{"formula": "AlNbW₂", "sg": "P4₂/mmc", "xc": "DFT-PBEsol", "cell volume per atom [A^3/atom]": 15.7}
{"formula": "BaCuLaO₄", "sg": "I4mm", "case": "+3% biaxial strain in the (001) plane, other dimensions held", "xc": "DFT-PBEsol", "remark": "without LO-TO splitting", "ω_max(Γ) [1/cm]": 478}
{"formula": "IrPtW₂", "sg": "Cmmm", "xc": "HSE12s", "DOS within ~0.2 eV of EF [states/eV per atom]": 0.461, "mean Fermi speed [10⁵ m/s]": 6.218}
{"formula": "Cd₃MgSe₆Zn₂", "sg": "P3m1", "case": "+0.8% biaxial strain in the (11-20) plane", "xc": "DFT-HSE06", "lowest zone-centre optic mode frequency (negative when imaginary) [1/cm]": 24.51}
{"formula": "Nb₂Te", "sg": "P4/nmm", "xc": "HSE06+D3(BJ)", "DOS within ~0.4 eV of EF [states/eV per atom]": 0.485}
{"formula": "Ca₂Pt₃Si", "sg": "R3̄m", "xc": "DFT-PBEsol", "ΔHf [eV/atom]": -1.01}
{"formula": "AuPd₃", "sg": "I4/mmm", "case": "at 4 GPa", "xc": "MS1", "DOS within ~0.2 eV of EF [states/eV per atom]": 1.395, "mean Fermi speed [10⁵ m/s]": 2.704}
{"formula": "CdO", "sg": "Pnma", "case": "on the lattice of HgO", "xc": "HSE06+D3(BJ)", "calculated band-gap energy [eV]": 0.97, "experiment": "unstrained CdO (Fm-3m): optical gap 2.1 eV (mostly optical gaps, may exceed electronic gap)"}